DFT results

cobalt chloride, freestanding sheet, uniaxial ΔL/L<sub>0</sub> = +2% along the in-plane direction orthogonal to a shortest lattice vector | HSEsol (remark: doubtful: the step to a band edge, which was taken from another method's bands, may not hold here) | calculated electronic band gap: 3.9 eV
SiC<sub>3</sub>O<sub>8</sub> (C2) | LDA | calculated electronic band gap: 6.7 eV
CuAu-ordered Ga<sub>0.5</sub>Al<sub>0.5</sub>As | LDA | calculated electronic band gap: 0.6 eV
NaInTe<sub>2</sub> (I4/mcm), pressure: 1 GPa | TASK | calculated electronic band gap: 1.4 eV
MoWSSe<sub>3</sub> (P3m1), uniaxial ε_[0001] = +3%, ε<sub>⊥</sub> = 0 | rev-vdW-DF2 | calculated electronic band gap: 0.9 eV
AlB<sub>2</sub>N<sub>3</sub> (Cm), pressure: 6 GPa | LDA | calculated electronic band gap: 2.8 eV
B2 CoGa (Pm-3m), -3.6% [110] uniaxial strain | WC | calculated electronic band gap: 0.0 eV
BaNiS<sub>2</sub> (P4/nmm), uniaxial ε_[110] = +2%, ε<sub>⊥</sub> = 0 | GGA-PBEsol | calculated electronic band gap: 0.0 eV
Ti<sub>3</sub>PtGe<sub>4</sub> (Pm) | LDA | calculated electronic band gap: 0.0 eV
LaBi2ScO6 (R3) | LDA | calculated electronic band gap: 2.9 eV
α-lithium antimonide, fixed Li<sub>3</sub>Bi cell | GW (G0W0 from PBE) | calculated electronic band gap: 1.2 eV; vs measured: Li3Sb (hexagonal, P63/mmc): band gap 1.0 eV (n-type photocathode)
PtIr (R-3m), fixed PtCu cell | LDA | calculated electronic band gap: 0.0 eV